Q: What does r²SCAN give for ZnAsS in Pmn21?
A: The calculated density is 5.049 g/cm3, the mean nearest-neighbor separation is 2.293 Å, the unit-cell parameter a is 3.482 Å, the unit-cell parameter b is 5.151 Å, the unit-cell parameter c is 6.320 Å and the average distance from the Zn site to its 6 nearest neighbors is 2.569 Å.

Task: estimate the GGA-PBEsol result for orthorhombic In2Ga2P3As in Cmm2, No. 35.
Answer: calculated bandgap 0.58 eV

Q: What does HISS give for tetragonal LuInV2O8 in I-4m2, No. 119?
A: The softest optical mode frequency at q = 0 (negative if unstable) is 60.95 cm⁻¹.

Q: What does r²SCAN give for Na2YAsO4 in P2/m?
A: The direction-averaged hole mass m_h (harmonic mean) is 1.029 m_e.